Simulation summary

A Hf atom (bonded to 6 O at 2.04 to 2.37 Å and 1 N at 2.63 Å; 2.3 Å from the defect's centre; 2.7 Å into the monoclinic HfO2(010) from the electrode's outer plane) at an O vacancy (2.2 Å into the monoclinic HfO2(010) from the electrode's outer plane) in a stack of TiN(001)/monoclinic HfO2(010)/TiN(001) capacitor was studied in DFT-r2SCAN (remark: one small model of the interface; the stack has a lower, rebuilt form), where its ground-state Bader charge of Hf equals 2.38 e and its electron accumulation on the atom upon its core ionization, counted over bands within approx. 1 eV of the Fermi level equals 0.42.
Within r²SCAN on r²SCAN+rVV10 geometries, a surface Hf atom (bonded to 6 O, and to Cl of the adsorbate; 1.4 Å below the adsorbate-free surface's top heavy atom) beside intact adsorbed Cl2 on bare monoclinic-phase HfO2 (-111) substrate (coverage 0.76 × 10¹⁴ cm⁻²) (remark: at best metastable, as a reacted form is lower) is found to have a ground-state Bader charge of Hf of 2.61 e and a Hf Bader charge (core-hole state, incl. hole charge) of 2.74 e.